DFT results

Task: estimate the HSE06 with spin-orbit coupling result for BaHgO2 (R-3m).
Answer: HSE06 direct–fundamental gap difference including SOC 0.00 eV and HSE06 band gap reduction due to spin-orbit coupling 0.07 eV

Q: What does HSE06 with spin-orbit coupling give for CuSe2Br (P21/c)?
A: The HSE06 direct–fundamental gap difference including SOC is 0.03 eV and the HSE06 band gap reduction due to spin-orbit coupling is 0.03 eV.